PBEsol predicts that Cd2Zn2TeSe3 (space group R3m, no. 160) has a volumetric mass density of 5.603 g cm⁻³, an average nearest-neighbor distance of 2.514 Å, a lattice parameter a of 4.226 Å, a lattice parameter c of 41.40 Å, a mean bond length at the Se site for 4-fold coordination of 2.568 Å and a mean bond length at the Te site for 4-fold coordination of 2.652 Å.

PBE gives Co10Ag3Pd (space group Pm, no. 6) a volumetric mass density of 9.410 g cm⁻³, an average nearest-neighbor distance of 2.490 Å, a lattice parameter a of 4.561 Å, a b-axis lattice constant of 2.634 Å, a lattice parameter c of 15.06 Å and a conventional unit cell angle β of 95.96 °.

PBEsol gives Mn3FePt5Ni7 (space group P2) a volumetric mass density of 13.45 g cm⁻³, an average nearest-neighbor distance of 2.533 Å, a lattice parameter a of 5.180 Å, a b-axis lattice constant of 7.380 Å, a lattice parameter c of 5.190 Å and a conventional unit cell angle β of 91.03 °.

PBEsol predicts that HfZrW2N4O4 (space group P1, no. 1) has a volumetric mass density of 9.686 g cm⁻³, an average nearest-neighbor distance of 1.979 Å, a lattice parameter a of 5.016 Å, a b-axis lattice constant of 5.045 Å, a lattice parameter c of 5.199 Å and a mean bond length at the Hf site for 7-fold coordination of 2.154 Å.

PBEsol gives Mg3ZnO4 (space group Pm-3m, no. 221) a volumetric mass density of 4.444 g cm⁻³, an average nearest-neighbor distance of 2.114 Å, a lattice parameter a of 4.228 Å, a mean bond length at the Mg site for 6-fold coordination of 2.114 Å and a mean bond length at the Zn site for 6-fold coordination of 2.114 Å.

PBEsol predicts that Ga2AlInP4 (space group Pm, no. 6) has a volumetric mass density of 3.921 g cm⁻³, an average nearest-neighbor distance of 2.379 Å, a lattice parameter a of 7.862 Å, a b-axis lattice constant of 3.927 Å, a lattice parameter c of 11.12 Å and a conventional unit cell angle β of 90.08 °.

PBE gives GdYIn2O6 (space group Cm) a volumetric mass density of 6.439 g cm⁻³, an average nearest-neighbor distance of 2.166 Å, a lattice parameter a of 12.35 Å, a b-axis lattice constant of 3.420 Å, a lattice parameter c of 7.252 Å and a conventional unit cell angle β of 105.6 °.

LDA predicts that Ta2NbW5C2N6 (space group I4mm, no. 107) has a volumetric mass density of 15.12 g cm⁻³, an average nearest-neighbor distance of 2.144 Å, a lattice parameter a of 4.209 Å, a lattice parameter c of 18.38 Å, a mean bond length at the Nb site for 6-fold coordination of 2.201 Å and a mean bond length at the W site for 6-fold coordination of 2.196 Å.

r2SCAN predicts that LaZnO2 (space group P4/mmm, no. 123) has a volumetric mass density of 7.069 g cm⁻³, an average nearest-neighbor distance of 2.175 Å, a mean bond length at the Zn site for 4-fold coordination of 2.021 Å and a mean bond length at the La site for 4-fold coordination of 2.640 Å.

PBEsol predicts that HfTaZr2Fe8 (space group P3m1, no. 156) has a volumetric mass density of 10.24 g cm⁻³, an average nearest-neighbor distance of 2.545 Å, a lattice parameter a of 4.836 Å, a lattice parameter c of 7.915 Å, a mean bond length at the Hf site for 16-fold coordination of 2.876 Å and a mean bond length at the Ta site for 16-fold coordination of 2.857 Å.

PBE predicts that Sr2Pb2BiAs2Cl3 (space group Cm, no. 8) has a volumetric mass density of 5.650 g cm⁻³, an average nearest-neighbor distance of 2.902 Å, a lattice parameter a of 16.59 Å, a b-axis lattice constant of 4.519 Å, a lattice parameter c of 8.776 Å and a conventional unit cell angle β of 109.5 °.

PBE predicts that Sc2PBrCl2 (space group P4/mmm, no. 123) has a volumetric mass density of 3.142 g cm⁻³, an average nearest-neighbor distance of 2.561 Å, a lattice parameter a of 5.357 Å, a lattice parameter c of 5.005 Å, a mean bond length at the Br site for 2-fold coordination of 2.678 Å and a mean bond length at the Cl site for 2-fold coordination of 2.502 Å.